Computed values

Calculations on the Σ51 (117)[1-10] symmetric tilt grain boundary in fluorite NiSi2 with r2SCAN (remark: a lower structure may exist; may depend on the cell's size) yield a shortest Ni-Ni distance of 2.54 Å, a shortest Ni-Si distance of 2.21 Å and a shortest Si-Si distance of 2.32 Å.